Q: What does r2SCAN-L give for Y2ZrAs3 [I4/mmm]?
A: The density of states within about 0.2 eV of the Fermi energy is 0.298 states/eV per atom.

Task: estimate the PBEsol result for a (10-10)-oriented YGa3Al2 surface [P-3m1] (11.7 Å film).
Answer: surface energy per unit area 1.17 J/m^2